According to DFT-LDA, W4BO (100) [I-4m2] (6.5 Å film) (remark: doubtful: it includes the strain energy of another functional's geometry) has a surface energy of 2.44 J m-2.
According to SevenNet-0 (machine-learned potential), Cu2NiSn (010) [P21/m] (6.4 Å film) has a surface energy of 0.91 J m-2.
According to rigid-ion Morse (force field), the (100) surface of ZrO2 [P42/nmc] (3.6 Å film) (remark: doubtful) has a surface energy of 2.16 J m-2. In experiments on ZrO2 (tetragonal, P42/nmc), the mean surface energy is 0.9 J/m² (nanostructure, surface enthalpy, nanocrystalline samples, area from XRD crystallite size, oxide melt solution calorimetry).
According to DFT (PBEsol), ordered CdS0.5Se0.5 (11-20) [P3m1] (6.3 Å film) has a surface energy of 0.36 J m-2.
According to PBEsol+D3, MgZnNF (11-20) [P-6m2] (5.3 Å film) (remark: doubtful: it includes the strain energy of another functional's geometry) has a surface energy of 0.96 J m-2.
According to MACE-MPA-0 (machine-learned potential), the (0001) surface of LuAl3 [P63/mmc] (9.2 Å film) has a surface energy of 1.12 J m-2.
According to r²SCAN+D3(BJ), InGaNAs (11-20) [P3m1] (5.4 Å film) (remark: doubtful: it includes the strain energy of another functional's geometry) has a surface energy of 0.31 J m-2.
According to r2SCAN meta-GGA, TiIrSi2 (010) [P21/m] (6.0 Å film) (remark: doubtful: it includes the strain energy of another functional's geometry) has a surface energy of 1.46 J m-2.
According to DFT-LDA, Al2NP (11-20) [P3m1] (3.5 Å film) has a surface energy of 0.58 J m-2.
According to DFT (PBEsol), Ni2InBi (100) [Pmn21] (6.0 Å film) has a surface energy of 1.09 J m-2.
At the DFT-LDA level, a (111)-oriented surface of Al (aluminum) (9.3 Å film) (remark: doubtful: it includes the strain energy of another functional's geometry) shows a surface energy of 1.02 J m-2. When Al (Fm-3m) is measured, the mean surface energy is 1.14 J/m² (at 23-32% of melting temperature, possibly oxidized surface, void annealing).
At the EAM (force field) level, Ni3Fe (100) [Pmmn] (4.1 Å film) shows a surface energy of 1.57 J m-2.
According to DFT (PBEsol), the (100) surface of PdNiGeSi [Pmn21] (3.4 Å film) has a surface energy of 1.48 J m-2.
According to PET-OMat-S (machine-learned potential), the (110) surface of Ba2ZnMoO6 [Fm-3m] (8.7 Å film) has a surface energy of 0.69 J m-2.
According to WC, Ni3In2Sb2 (001) [C2/m] (15.4 Å film) (remark: doubtful: it includes the strain energy of another functional's geometry) has a surface energy of 1.18 J m-2.
At the MEAM (force field) level, L10 NiCu (110) (10.3 Å film) shows a surface energy of 1.57 J m-2.
At the DFT (PBEsol) level, PtPdSi2 (010) [Pmc21] (18.0 Å film) shows a surface energy of 2.24 J m-2.
According to MACE-MPA-0 (machine-learned potential), matlockite-type yttrium oxychloride (100) (7.8 Å film) has a surface energy of 0.67 J m-2.
At the DFT (PBE) level, t-lanthanum niobate (001) (5.9 Å film) shows a surface energy of 0.59 J m-2.
At the PET-OMat-S+D3(BJ) (machine-learned potential) level, the (110) surface of chalcopyrite MgSnAs2 [I-42d] (6.5 Å film) shows a surface energy of 0.75 J m-2.
According to PET-OMAD-S (machine-learned potential), the (11-20) surface of CdSiCS [P3m1] (6.7 Å film) has a surface energy of 0.55 J m-2.
According to r2SCAN meta-GGA, IrMoO5 (010) [Amm2] (9.8 Å film) (remark: doubtful: it includes the strain energy of another functional's geometry) has a surface energy of 0.87 J m-2.
At the r2SCAN meta-GGA level, VMoN2 (11-20) [P63/mmc] (6.9 Å film) shows a surface energy of 2.77 J m-2.
According to r2SCAN meta-GGA, Hf2TaNbC4 (010) [C2/m] (8.1 Å film) (remark: doubtful: it includes the strain energy of another functional's geometry) has a surface energy of 3.55 J m-2.